ωB97X-D3(BJ) predicts that gaseous Cu(acac)(PMe3)⁺ (doublet, cation of: (acetylacetonato)(trimethylphosphine)copper) has a shortest Cu-O distance (center to ligand) of 1.825 Å, a longest Cu-O distance (center to ligand) of 1.882 Å, a Cu-P distance of 2.262 Å, a O-Cu-O angle of 99 degrees, a smallest O-Cu-P angle of 95 degrees and a largest O-Cu-P angle of 166 degrees.